formula; symmetry; system; method; remark; result
nickel silicide (Ni2Si); Pnma, orthorhombic; scandium replacing nickel (Sc_Ni), most stable of the symmetry-inequivalent sites, chemical-potential limits from the pure elements or the onset of spontaneous vacancies, other compounds neglected; RPBE on r²SCAN geometries; not checked against measurements; "solution energy (Ni-rich, Sc from bulk Sc) 0.37 eV; solution energy (Si-rich, Sc from bulk Sc) -0.40 eV"
titanium aluminum carbide (Ti2AlC); P63/mmc, hexagonal; sodium replacing aluminum (Na_Al); optB86b-vdW on r²SCAN geometries; "not checked against measurements; a structure wasn't relaxed in its final electronic state"; solution energy (against bulk Na and bulk Al) 2.81 eV
amorphous ZnSnO3; -; one H2 molecule, at one cell's lowest site, centred 2.29 Å from the nearest atom of the undisturbed glass, closest contact H to O 2.16 Å; rev-vdW-DF2 on r²SCAN+rVV10 geometries; "not checked against measurements; a learned potential made the glass; for the intact gas, which may also react with the glass; a lower site may be missing"; solution energy (from the free gas, negative if bound) 0.51 eV
molybdenum nitride (MoN); Pnma, orthorhombic; tin replacing nitrogen (Sn_N); r²SCAN; "not checked against measurements; the perfect host can distort, which makes this less sure"; solution energy (against bulk Sn and N2) 9.50 eV